Crystal	Space group	Case	Theory	Remark	Result
rutile SnO2	P42/mnm	Pd on Sn's site, charge +1, spin 1/2, about C2v symmetry	r2SCAN on HSE06 geometries	-	total spin population on the O atoms 0.77 electrons; total spin population on the Pd atoms 0.25 electrons; total spin population on the Sn atoms -0.02 electrons
monoclinic ZrO$_{2}$	P2$_{1}$/c	Rh incorporated on the Zr sublattice, q = 0, S = 1/2, approximately C1 symmetry	PBEsol on HSE06 geometries	-	total spin population on the O atoms 0.40 electrons; total spin population on the Rh atoms 0.59 electrons; total spin population on the Zr atoms 0.01 electrons
ZnO	-	Ru incorporated on the Zn sublattice, 0 charge state, spin-2, near-Cs symmetry	DD-PBE0 on HSE06 geometries	-	total spin population on the O atoms 0.67 electrons; total spin population on the Ru atoms 3.26 electrons; total spin population on the Zn atoms 0.08 electrons
tetragonal SrTiO$_{3}$	-	Os incorporated on the Ti sublattice, q = +1, S = 3/2, approximately C1 symmetry	HSE06	some of the distortion may be the host's own	total spin population on the O atoms 0.98 electrons; total spin population on the Os atoms 1.94 electrons; total spin population on the Sr atoms 0.01 electrons; total spin population on the Ti atoms 0.07 electrons
ZrSiO4	I41/amd	P on Si's site next to Y on Zr's site, charge +1, spin 1/2, about Cs symmetry	DD-PBE0 on HSE06 geometries	-	total spin population on the O atoms 1.04 electrons; total spin population on the P atoms 0.00 electrons; total spin population on the Si atoms -0.02 electrons; total spin population on the Y atoms -0.01 electrons; total spin population on the Zr atoms -0.01 electrons
anatase (TiO$_{2}$)	-	Sc incorporated on the Ti sublattice, spin-1/2 center with charge 0 and roughly C_2v symmetry	HSE06	a lower, rearranged state exists	total spin population on the O atoms 1.06 electrons; total spin population on the Sc atoms 0.00 electrons; total spin population on the Ti atoms -0.05 electrons